Within binary-encounter-Bethe (BEB) theory on Hartree-Fock orbitals with an ωB97M-V threshold, gaseous AlH2(SMe) (name: dihydrido(methanethiolato)aluminium) (remark: not checked against measurements) is found to have a total electron-impact ionization cross section at 70 eV of 10.5 Å², a total electron-impact ionization cross section at 100 eV of 9.79 Å², a total electron-impact ionization cross section at 200 eV of 7.30 Å², a total electron-impact ionization cross section at 500 eV of 4.08 Å² and a total electron-impact ionization cross section at 1000 eV of 2.42 Å².

gaseous AlH3(NMe3) (name: trihydrido(trimethylamine)aluminium) was studied in binary-encounter-Bethe (BEB) theory on Hartree-Fock orbitals with an ωB97M-V threshold (remark: not checked against measurements), where its total electron-impact ionization cross section at 70 eV equals 14.5 Å², its total electron-impact ionization cross section at 100 eV equals 13.9 Å², its total electron-impact ionization cross section at 200 eV equals 10.8 Å², its total electron-impact ionization cross section at 500 eV equals 6.20 Å² and its total electron-impact ionization cross section at 1000 eV equals 3.73 Å².

gaseous CFClI2 (name: chlorofluorodiiodomethane) was studied in binary-encounter-Bethe (BEB) theory on Hartree-Fock orbitals with an ωB97M-V threshold (remark: not checked against measurements), where its total electron-impact ionization cross section at 70 eV equals 14.9 Å², its total electron-impact ionization cross section at 100 eV equals 14.2 Å², its total electron-impact ionization cross section at 200 eV equals 10.9 Å², its total electron-impact ionization cross section at 500 eV equals 6.25 Å² and its total electron-impact ionization cross section at 1000 eV equals 3.75 Å².

Within binary-encounter-Bethe (BEB) theory on Hartree-Fock orbitals with an ωB97M-V threshold, gaseous TiCl2(OtBu) (name: (tert-butoxo)dichlorotitanium) (remark: not checked against measurements; Hartree-Fock's electronic state may differ from DFT's) is found to have a total electron-impact ionization cross section at 70 eV of 21.0 Å², a total electron-impact ionization cross section at 100 eV of 20.6 Å², a total electron-impact ionization cross section at 200 eV of 16.5 Å², a total electron-impact ionization cross section at 500 eV of 9.75 Å² and a total electron-impact ionization cross section at 1000 eV of 5.93 Å².